Crystal & Symmetry & System & Theory & Result \\
\hline
Ba$_{2}$LaLuAl$_{2}$O$_{8}$ & P2$_{1}$ & temperature: 600 & Boltzmann equation in PET-MAD, on a structure that the potential relaxed and DFT didn't & mean lattice thermal conductivity at 600 K by the Boltzmann equation in a learned potential 1.04 W/(m K); lattice thermal conductivity in its best direction at 600 K by the Boltzmann equation in a learned potential 1.14 W/(m K); lattice thermal conductivity in its worst direction at 600 K by the Boltzmann equation in a learned potential 0.98 W/(m K); ratio of the best direction's lattice thermal conductivity to the worst's at 600 K by the Boltzmann equation in a learned potential 1.17; mean lattice thermal conductivity with one isotope of each element at 600 K by the Boltzmann equation in a learned potential 1.04 W/(m K); mean width of the phonons, as a share of their frequency, at 600 K by the Boltzmann equation in a learned potential 7.17 % \\
SrWO$_{4}$ & P2$_{1}$/c & - & r²SCAN+U & theoretical least direct gap 4.21 eV \\